{"formula": "ottemannite Sn2S3", "sg": "Pnma", "case": "(101) surface", "xc": "r²SCAN+rVV10", "surface energy σ [J/m²]": 0.3}
{"formula": "SrAg2SiS4", "sg": "#121", "case": "(100) face", "xc": "r2SCAN", "surface energy σ [J/m²]": 0.3}
{"formula": "ScPtZn2", "sg": "#59", "case": "(021) face", "xc": "r2SCAN", "surface energy σ [J/m²]": 1.3}
{"formula": "lead hafnium oxide", "sg": "#38", "case": "(010) face", "xc": "r²SCAN+rVV10", "surface energy σ [J/m²]": 1.6}
{"formula": "Ti3Zn3N", "sg": "#227", "case": "(110) face", "xc": "r2SCAN", "surface energy σ [J/m²]": 2.0}
{"formula": "UCl4F", "sg": "#87", "case": "(110) face", "xc": "r²SCAN+rVV10", "surface energy σ [J/m²]": 0.1}
{"formula": "Cu2BeSiTe4", "sg": "I-42m", "case": "(001) surface", "xc": "r2SCAN", "surface energy σ [J/m²]": 0.5}
{"formula": "CsCl-type ZrRh", "case": "(110) face", "xc": "r2SCAN", "surface energy σ [J/m²]": 1.5}
{"formula": "Y2Pd5Zn5", "sg": "#47", "case": "(012) face", "xc": "r2SCAN", "surface energy σ [J/m²]": 1.4}
{"formula": "Ba3La4O9", "sg": "R3", "case": "(01-12) surface", "xc": "r2SCAN", "remark": "perhaps lowered by a distortion", "surface energy σ [J/m²]": 0.7}
{"formula": "ErCu4Be", "sg": "R3m", "case": "(11-20) surface", "xc": "r2SCAN", "surface energy σ [J/m²]": 1.7}
{"formula": "Ag8Ga7SbO16", "sg": "#1", "case": "(100) face", "xc": "r2SCAN", "surface energy σ [J/m²]": 0.8}